| formula | symmetry | case | method | remark | a_iso(¹¹⁹Sn) [MHz] | axial component b of the tin-119 hyperfine tensor (A∥ = A_iso + 2b) [MHz] |
|---|---|---|---|---|---|---|
| rutile SnO₂ | P4₂/mnm, No. 136 | zinc at the tin position complexed with antimony at the tin position, charge 0, spin 1/2, about Cs symmetry, nucleus: Sn with 6 O at 1.99 to 2.16 Å, 2.16 Å from the atom with the most spin | r2SCAN on HSE06 geometries | the isotropic part lacks core polarization | 127 | 5.95 |